Computed values

NiPdAg2O4 in P2/m; DFT-PBEsol (remark: doubtful: the cell and its end members may not have kept one structure); energy of mixing from PdAgO2 and NiAgO2 in the P2/m structure 29.30 meV/atom